Calculated properties

Li in solid solution in RhAl (space group Pm-3m) (element-rich limits at μi = μi(pure element) or where a vacancy formation energy reaches zero, other compounds neglected) was studied in optB86b-vdW on r²SCAN geometries (remark: the same calculation in r2SCAN missed its lab check; may not be converged with the cell's size; this route is in doubt), where its equilibrium activation energy of diffusion by Al vacancies, from its most stable site (Rh-rich) equals 2.26 eV and its equilibrium activation energy of diffusion by Al vacancies, from its most stable site (Al-rich) equals 4.35 eV.